r²SCAN+rVV10//rev-vdW-DF2 predicts that AlI<sub>3</sub>(a) → AlI<sub>2</sub>(a) + I(a) on the Mo(110) facet (remark: the same calculation in rev-vdW-DF2 missed its lab check; the barrier may be too low, as DFT didn't follow the whole path; it probably has a faster way to split; no saddle, as the path falls straight to the products; a reactant or product has no intact minimum) has an energy of the highest point on the proposed path relative to the gas-phase reactant of -4.63 eV.